adsorbate-free Ag(111) surface, ordered monolayer of the amine C18H39N (R-NH2 → RNH2*, R = octadecyl), 3.97 molecules/nm², 2 per cell | rev-vdW-DF2 (remark: this kind of calculation missed its lab check; such changes were mostly too negative; not every molecule is bonded to the surface) | change in work function after coating (Δφ) -1.56 eV
bare Cu2O(111), ordered monolayer of the carboxylic acid C7HF5O2 (R-COOH → RCOO* + H*, R = pentafluorophenyl, H* on a surface anion), 2.15 molecules per nm², 2 per cell | r²SCAN+rVV10 on rev-vdW-DF2 geometries (remark: this kind of calculation missed its lab check; such changes were mostly too negative; a non-stoichiometric surface may be more stable; protons moved, so the layer isn't quite the equation's product; includes a rearrangement of the surface) | ΔWF upon coating (vacuum-level offset, band bending not included) 0.10 eV
hydroxylated α-Al2O3(0001), with 15.3 bridging OH per nm², ordered monolayer of the aminosilane C16H34F3NSi (O-H* + R-SiMe2(NMe2) → O-SiMe2R* + HNMe2, R = 12,12,12-trifluorododecyl), 2.04 molecules per nm², 2 per cell | optB88-vdW on rev-vdW-DF2 geometries (remark: this kind of calculation missed its lab check; such changes were mostly too negative) | ΔWF upon coating (vacuum-level offset, band bending not included) 0.67 eV
uncovered (110) surface of SnO2 with the rutile structure, ordered monolayer of the carboxylic acid C13H26O2 (R-COOH → RCOO* + H*, R = dodecyl, H* on a surface anion), 3.11 molecules/nm², 2 per cell | BEEF-vdW on rev-vdW-DF2 geometries (remark: this kind of calculation missed its lab check; sensitive to the slab's thickness; such changes were mostly too negative) | ΔWF upon coating (vacuum-level offset, band bending not included) -1.67 eV
adsorbate-free Ta(110) surface, ordered monolayer of the carboxylic acid C13H26O2 (R-COOH → RCOO* + ½ H2, R = dodecyl), 5.21 molecules/nm², 2 per cell | BEEF-vdW on rev-vdW-DF2 geometries (remark: this kind of calculation missed its lab check; such changes were mostly too negative; a carboxylate has bent over, and binds through its carbon too) | change in work function after coating (Δφ) -1.19 eV
bare tetragonal SrTiO3(001), SrO-ended, ordered monolayer of the sulfonic acid C6H6O3S (R-SO3H → RSO3* + H*, R = phenyl, H* on a surface anion), 4.95 molecules/nm², 3 per cell | optB88-vdW on rev-vdW-DF2 geometries (remark: this kind of calculation missed its lab check; such changes were mostly too negative; includes a rearrangement of the surface) | ΔWF upon coating (vacuum-level offset, band bending not included) 1.28 eV
adsorbate-free Au(111) surface, ordered monolayer of the phosphonic acid C11H25O3P (R-PO(OH)2 → RPO3H* + ½ H2, R = undecyl), 4.58 molecules/nm², 1 per cell | BEEF-vdW on rev-vdW-DF2 geometries (remark: this kind of calculation missed its lab check; such changes were mostly too negative; without the herringbone reconstruction) | change in work function after coating (Δφ) -0.87 eV
pristine MgO(100), ordered monolayer of the thiol C12H26S (R-SH → RS* + H*, R = dodecyl, H* on a surface anion), 3.79 molecules/nm², 1 per cell | BEEF-vdW on rev-vdW-DF2 geometries (remark: this kind of calculation missed its lab check; such changes were mostly too negative; protons moved, so the layer isn't quite the equation's product) | ΔWF upon coating (vacuum-level offset, band bending not included) -1.01 eV
bare ZnO(10-10) in the wurtzite structure, ordered monolayer of the amine C12H27N (R-NH2 → RNH2*, R = dodecyl), 4.47 molecules/nm², 3 per cell | rev-vdW-DF2 (remark: this kind of calculation missed its lab check; such changes were mostly too negative) | ΔWF upon coating (vacuum-level offset, band bending not included) -2.62 eV
uncovered (110) surface of TiO2 with the rutile structure, ordered monolayer of the carboxylic acid C7H6O2 (R-COOH → RCOO* + H*, R = phenyl, H* on a surface anion), 3.49 molecules/nm², 2 per cell | r²SCAN+rVV10 on rev-vdW-DF2 geometries (remark: this kind of calculation missed its lab check; sensitive to the slab's thickness; such changes were mostly too negative) | ΔWF upon coating (vacuum-level offset, band bending not included) -1.70 eV
adsorbate-free monoclinic ZrO2(001) surface, ordered monolayer of the sulfonic acid C10H5F17O3S (R-SO3H → RSO3* + H*, R = 1H,1H,2H,2H-perfluorodecyl, H* on a surface anion), 2.48 molecules/nm², 2 per cell | optB88-vdW on rev-vdW-DF2 geometries (remark: this kind of calculation missed its lab check; such changes were mostly too negative; the surface may rebuild to a lower form; includes a rearrangement of the surface) | ΔWF upon coating (vacuum-level offset, band bending not included) -0.24 eV
pristine RuAl(110), ordered monolayer of the phosphonic acid C12H27O3P (R-PO(OH)2 → RPO3H* + ½ H2, R = dodecyl), 3.99 molecules/nm², 1 per cell | optB88-vdW on rev-vdW-DF2 geometries (remark: this kind of calculation missed its lab check; r2SCAN+rVV10's magnetism here may be an artefact; such changes were mostly too negative; noisy by about 0.05 eV) | change in work function after coating (Δφ) -1.77 eV
4H-SiC(0001), with one OH on each top Si atom, ordered monolayer of the silanetriol C11H26O3Si (O-H* + R-Si(OH)3 → O-Si(OH)2R* + H2O, R = undecyl), 4.88 molecules/nm², 2 per cell | BEEF-vdW on rev-vdW-DF2 geometries (remark: this kind of calculation missed its lab check; on the hexagonally stacked one of this polytype's two terraces; such changes were mostly too negative; the silanes aren't cross-linked; the uncoated slab has two close forms, which differ in work function) | ΔWF upon coating (vacuum-level offset, band bending not included) 0.64 eV
adsorbate-free Rh(111) surface, ordered monolayer of the alcohol C18H38O (R-OH → RO* + ½ H2, R = octadecyl), 4.6 molecules/nm², 2 per cell | optB88-vdW on rev-vdW-DF2 geometries (remark: this kind of calculation missed its lab check; such changes were mostly too negative; noisy by about 0.05 eV) | change in work function after coating (Δφ) -1.40 eV
pristine ZrN(100), ordered monolayer of the amine C6H7N (R-NH2 → RNH2*, R = phenyl), 3.82 molecules/nm², 2 per cell | optB88-vdW on rev-vdW-DF2 geometries (remark: this kind of calculation missed its lab check; such changes were mostly too negative; noisy by about 0.05 eV) | change in work function after coating (Δφ) -0.45 eV
pristine NiAl(110), ordered monolayer of the carboxylic acid C7H6O2 (R-COOH → RCOO* + ½ H2, R = phenyl), 4.33 molecules/nm², 2 per cell | rev-vdW-DF2 (remark: this kind of calculation missed its lab check; such changes were mostly too negative) | change in work function after coating (Δφ) -1.96 eV
adsorbate-free Co(0001) surface, ordered monolayer of the amine C10H6F17N (R-NH2 → RNH2*, R = 1H,1H,2H,2H-perfluorodecyl), 2.72 molecules/nm², 1 per cell | optB88-vdW on rev-vdW-DF2 geometries (remark: this kind of calculation missed its lab check; such changes were mostly too negative; noisy by about 0.05 eV) | change in work function after coating (Δφ) -1.11 eV
adsorbate-free Ti(0001) surface, ordered monolayer of the amine C6H7N (R-NH2 → RNH2*, R = phenyl), 4.49 molecules/nm², 2 per cell | optB88-vdW on rev-vdW-DF2 geometries (remark: this kind of calculation missed its lab check; r2SCAN+rVV10's magnetism here may be an artefact; such changes were mostly too negative; noisy by about 0.05 eV; not every molecule is bonded to the surface; a ring has leant over, and binds through its carbons; without spin, though the layer may be magnetic) | change in work function after coating (Δφ) -1.78 eV
pristine GaN(10-10), ordered monolayer of the phosphonic acid C12H24F3O3P (R-PO(OH)2 → RPO3H* + H*, R = 12,12,12-trifluorododecyl, H* on a surface anion), 2.43 molecules/nm², 2 per cell | r²SCAN+rVV10 on rev-vdW-DF2 geometries (remark: this kind of calculation missed its lab check; such changes were mostly too negative; protons moved, so the layer isn't quite the equation's product) | ΔWF upon coating (vacuum-level offset, band bending not included) 1.11 eV
bare WC(0001), ending in W, ordered monolayer of the phosphonic acid C18H39O3P (R-PO(OH)2 → RPO3H* + ½ H2, R = octadecyl), 3.9 molecules per nm², 2 per cell | BEEF-vdW on rev-vdW-DF2 geometries (remark: this kind of calculation missed its lab check; such changes were mostly too negative) | change in work function after coating (Δφ) -2.70 eV
clean hexagonal La2O3(0001), ordered monolayer of the thiol C12H26S (R-SH → RS* + H*, R = dodecyl, H* on a surface anion), 2.99 molecules/nm², 2 per cell | optB88-vdW on rev-vdW-DF2 geometries (remark: this kind of calculation missed its lab check; such changes were mostly too negative; includes a rearrangement of the surface) | ΔWF upon coating (vacuum-level offset, band bending not included) -0.10 eV
adsorbate-free Pt(111) surface, ordered monolayer of C6H6O (R-OH → RO* + ½ H2, R = phenyl), 3.75 molecules/nm², 1 per cell | optB88-vdW on rev-vdW-DF2 geometries (remark: this kind of calculation missed its lab check; such changes were mostly too negative; noisy by about 0.05 eV) | change in work function after coating (Δφ) -1.95 eV
adsorbate-free Al(111) surface, ordered monolayer of the alkyne C8H6 (R-C≡CH → RCC* + ½ H2, R = phenyl), 4.15 molecules/nm², 2 per cell | BEEF-vdW on rev-vdW-DF2 geometries (remark: this kind of calculation missed its lab check; such changes were mostly too negative; a thicker slab binds a little more weakly) | change in work function after coating (Δφ) -0.78 eV
bare β-Mo2N(001), ordered monolayer of the thiol C4H10S (R-SH → RS* + ½ H2, R = butyl), 3.69 molecules per nm², 2 per cell | optB88-vdW on rev-vdW-DF2 geometries (remark: this kind of calculation missed its lab check; r2SCAN+rVV10's magnetism here may be an artefact; such changes were mostly too negative; noisy by about 0.05 eV) | change in work function after coating (Δφ) -1.36 eV
bare β-Ga2O3(010), ordered monolayer of the thiol C18H38S (R-SH → RS* + H*, R = octadecyl, H* on a surface anion), 4.37 molecules per nm², 3 per cell | rev-vdW-DF2 (remark: this kind of calculation missed its lab check; such changes were mostly too negative) | ΔWF upon coating (vacuum-level offset, band bending not included) -1.60 eV
bare Ni(111), ordered monolayer of the carboxylic acid C5H10O2 (R-COOH → RCOO* + ½ H2, R = butyl), 3.85 molecules per nm², 1 per cell | BEEF-vdW on rev-vdW-DF2 geometries (remark: this kind of calculation missed its lab check; such changes were mostly too negative) | change in work function after coating (Δφ) -1.20 eV
pristine AlN(10-10), ordered monolayer of the alcohol C18H38O (R-OH → RO* + H*, R = octadecyl, H* on a surface anion), 4.32 molecules/nm², 2 per cell | BEEF-vdW on rev-vdW-DF2 geometries (remark: this kind of calculation missed its lab check; such changes were mostly too negative) | ΔWF upon coating (vacuum-level offset, band bending not included) -0.09 eV
H-covered diamond(111) with one H per top C site, ordered monolayer of the alkene C6H12 (C-H* + R-CH=CH2 → C-CH2CH2R*, R = butyl), 5.21 molecules/nm², 2 per cell | r²SCAN+rVV10 on rev-vdW-DF2 geometries (remark: this kind of calculation missed its lab check; such changes were mostly too negative) | ΔWF upon coating (vacuum-level offset, band bending not included) -0.42 eV
Si(111), with one OH on each top Si atom, ordered monolayer of the silanetriol C8H20O3Si (O-H* + R-Si(OH)3 → O-Si(OH)2R* + H2O, R = octyl), 3.13 molecules/nm², 2 per cell | r²SCAN+rVV10 on rev-vdW-DF2 geometries (remark: this kind of calculation missed its lab check; such changes were mostly too negative; the silanes aren't cross-linked) | ΔWF upon coating (vacuum-level offset, band bending not included) 0.32 eV
pristine TiN(100), ordered monolayer of C6H6O (R-OH → RO* + ½ H2, R = phenyl), 3.2 molecules/nm², 2 per cell | optB88-vdW on rev-vdW-DF2 geometries (remark: this kind of calculation missed its lab check; such changes were mostly too negative; noisy by about 0.05 eV; a ring has leant over, and binds through its carbons) | change in work function after coating (Δφ) 0.92 eV
pristine RuO2(110), ordered monolayer of the phosphonic acid C18H39O3P (R-PO(OH)2 → RPO3H* + H*, R = octadecyl, H* on a surface anion), 2.55 molecules/nm², 1 per cell | optB88-vdW on rev-vdW-DF2 geometries (remark: this kind of calculation missed its lab check; r2SCAN+rVV10's magnetism here may be an artefact; such changes were mostly too negative; noisy by about 0.05 eV; without spin, though the layer may be magnetic) | change in work function after coating (Δφ) -0.71 eV
hydroxylated monoclinic HfO2(-111), with 2.3 terminal OH and 2.3 bridging OH per nm², ordered monolayer of the aminosilane C10H17NSi (O-H* + R-SiMe2(NMe2) → O-SiMe2R* + HNMe2, R = phenyl), 2.29 molecules per nm², 1 per cell | r²SCAN+rVV10 on rev-vdW-DF2 geometries (remark: this kind of calculation missed its lab check; such changes were mostly too negative) | ΔWF upon coating (vacuum-level offset, band bending not included) -0.16 eV